First-principles data

With DFT-r2SCAN, we obtain for NpCu2Ge2 [I4/mmm] a largest spin moment within a sphere of 3.76 μB. Experiment gives it an ordered moment of 1.2 μB (ThCr2Si2 type, for Np).
With DFT-r2SCAN, we obtain for Cu2MgSr [Pmmn, orthorhombic] a reflectance (450 nm) of 62 %, a reflectance (550 nm) of 71 %, a reflectance (633 nm) of 76 % and a reflectance (650 nm) of 76 %.
Calculations on PuAcLa2O8 [P2/m, monoclinic] with r2SCAN+U yield a magnetisation of 0.064 T.
With r2SCAN shifted to the HSE06 gap, we obtain for UInMg2S6 [R3, rhombohedral] a refractive index at 589 nm (across c) of 2.66 and a refractive index at 589 nm (along c) of 2.69.
With DFT-r2SCAN, we obtain for AgMgDy [P-62m, hexagonal] a field gradient Vzz (Mg) of -0.17 ×10²¹ V/m², a field gradient's asymmetry (Mg) of 0.01, a quadrupole coupling size (Mg) of 0.813 MHz and a highest NQR line (Mg) of 0.244 MHz.
Calculations on C10H14N2O4Se [P21, monoclinic] with r2SCAN+rVV10 yield an energy above hull of 175 meV/atom, a cohesive energy of 4.65 eV/atom and a density of 1.84 g/cm³.
With DFT-r2SCAN, we obtain for NiLa2P2 [P63/mmc, hexagonal] a permittivity at 633 nm (ε1) of 9.7 and a permittivity at 633 nm (ε2) of 16.
With DFT-r2SCAN, we obtain for Au6AgCa3Ge4 [Imm2, orthorhombic] a reflectance (450 nm) of 52 %, a reflectance (550 nm) of 52 %, a reflectance (633 nm) of 55 % and a reflectance (650 nm) of 56 %.
With r2SCAN+rVV10, we obtain for C6H13NO3 [P-1] an energy of formation of -0.4 eV per atom.
With DFT-r2SCAN, we obtain for TiLaCsO4 [P21/m, monoclinic] an electron mass (along b) of 0.76 m_e, an electron mass (at 12° from a) of 1.0 m_e and an electron mass (at 12° from the normal to the ab plane) of 1.6 m_e.
With DFT-r2SCAN, we obtain for ScRuRhGa [Pmmm] a colour CIELAB (L*) of 74, a colour CIELAB (a*) of 1, a colour CIELAB (b*) of 2 and a colour CIELAB (C*) of 2.
Calculations on In9Ni4Sm11 [Cmmm, orthorhombic] with DFT-r2SCAN yield a plasma frequency of 2.39 eV, a rms Fermi velocity of 3.12 ×10⁵ m/s, a resistivity times mean free path of 30.2 ×10⁻¹⁶ Ω m², a lowest plasma frequency of 1.70 eV, a highest plasma frequency of 3.36 eV and a resistivity times mean free path along best axis of 15.8 ×10⁻¹⁶ Ω m².
Calculations on TaPtGa [P63/mmc] with DFT-r2SCAN yield a volume of 16 Å³ per atom.
Calculations on Ir2Y3Si4 [C2/m, monoclinic] with DFT-r2SCAN yield a states at the Fermi level of 0.40 per eV per atom.
Calculations on C10H18Cl3N2O5Tb [P-1, triclinic] with r2SCAN+rVV10 yield a volume of 10 Å³ per atom.
Calculations on NbAg2RbBr8 [P-1, triclinic] with r2SCAN+rVV10 yield a mean Bader basin volume (Rb) of 29.7 Å³, a mean Bader basin volume (Ag) of 22.2 Å³, a mean Bader basin volume (Nb) of 12.3 Å³ and a mean Bader basin volume (Br) of 36.0 Å³.
With r2SCAN+rVV10, we obtain for Ta2CoSe5 [Cmcm, orthorhombic] a resistivity times mean free path along worst axis of 443 ×10⁻¹⁶ Ω m² and a spin polarisation of current of 10 %.
With DFT-r2SCAN, we obtain for ZrInCuSeS2 [Cmcm, orthorhombic] a hole mass (along c) of 0.60 m_e, a hole mass (along a) of 0.61 m_e and a hole mass (along b) of 3.8 m_e.
Calculations on Ca2Au3Zn6 [P-62m] with DFT-r2SCAN yield a mean Bader charge (Ca) of 1.46 e, a mean Bader charge (Au) of -1.21 e and a mean Bader charge (Zn) of 0.12 e.
With r2SCAN+rVV10, we obtain for RhTl3O3 [P21/m, monoclinic] an energy of formation of -0.8 eV per atom.
With DFT-r2SCAN, we obtain for Pt6PdIr [P4/mmm, tetragonal] a permittivity at 633 nm (ε1) of -25 and a permittivity at 633 nm (ε2) of 25.
Calculations on HoPm2Rb3Te6 [C2/m, monoclinic] with r2SCAN+rVV10 yield a nearest neighbours (Ho–Te) of 3.09 Å, a nearest neighbours (Pm–Te) of 3.16 Å and a nearest neighbours (Rb–Te) of 3.60 Å.
Calculations on Y3Ca3Si4 [Amm2, orthorhombic] with DFT-r2SCAN yield a nearest neighbours (Si–Si) of 2.39 Å, a nearest neighbours (Ca–Si) of 3.03 Å and a nearest neighbours (Y–Si) of 3.07 Å.
Calculations on Pu3CuS6 [Cmc21, orthorhombic] with DFT-r2SCAN yield a calculated whole band gap of the insulating spin of 2.16 eV.
With r2SCAN + spin-orbit coupling, we obtain for AuVTi2N [P4/mmm, tetragonal] a magnetic anisotropy constant of -0.78 MJ/m³ and a magnetic anisotropy energy of -0.33 meV per magnetic atom.
With r2SCAN+rVV10, we obtain for KSr2LaTe4 [P2/m] an energy above hull of 44 meV/atom, a cohesive energy of 4.23 eV/atom, a density of 4.83 g/cm³ and a formation energy with spin-orbit coupling of -1.842 eV/atom.
With DFT-r2SCAN, we obtain for WBa3O6 [P1, triclinic] an elastic constant (C45) of 1.2 GPa, an elastic constant (C46) of 0.7 GPa and an elastic constant (C56) of 1.0 GPa.
Calculations on half-Heusler BiPdTb with r2SCAN+rVV10 shifted to the HSE06 gap (remark: 4f levels left out) yield a refractive index at long wavelengths of 4.48, an electronic permittivity of 20.1, a refractive index at 589 nm of 4.68, an onset of direct absorption at 1 per μm of 0.49 eV, a calculated onset above band gap of 0.18 eV and an onset of direct absorption at 10 per μm of 1.22 eV.
With DFT-r2SCAN, we obtain for Ca8Ag2Al [C2/m] (remark: elastically unstable) an elastic constant (C46) of 4.8 GPa.
With DFT-r2SCAN, we obtain for In2Na2TeS6 [C2/m, monoclinic] a volume of 23 Å³ per atom.
With DFT-r2SCAN, we obtain for CdCs2P2O7 [Pnma, orthorhombic] a density of 4.04 g/cm³.
Calculations on Au2Mg2Ca [I4/mmm, tetragonal] with DFT-r2SCAN yield an electrons per atom (filled shells, Au 5d) of 9.8 and a band centre from the Fermi level (filled shells, Au 5d) of -5.02 eV.